Calculated properties

DFT-HSE06 run on BaRu2GeP (I4mm) finished: second-order elastic constant C33 = 76.36 GPa, second-order elastic constant C44 = 49.23 GPa, Poisson's ratio (Hill) = 0.199, longitudinal sound speed in the polycrystalline material = 4.610 km s⁻¹, vt (polycrystal) = 2.826 km s⁻¹, Debye temperature from elastic wave velocities = 341.2 K